DFT results

Compound	Method	Remark	Result
iron palladium (001)/magnesium oxide (100) junction	r²SCAN+rVV10	this method failed a lab check: work of separation	separation work 0.926 J/m²
Ba5Ta4O15(0001)/cesium fluoride (100) junction	r²SCAN+rVV10	-	separation work 0.665 J/m²; minimum atom–atom distance between film and substrate 2.57 angstrom; interfacial dipole 0.702 eV
indium arsenide (110)/BaZrN2(001) junction	r²SCAN+rVV10	-	separation work 0.730 J/m²; minimum atom–atom distance between film and substrate 2.18 angstrom; interfacial dipole 2.63 eV
potassium magnesium fluoride (100)/beryllium oxide (10-10) junction	r²SCAN+rVV10	-	separation work 1.01 J/m²; minimum atom–atom distance between film and substrate 1.60 angstrom; interfacial dipole -1.68 eV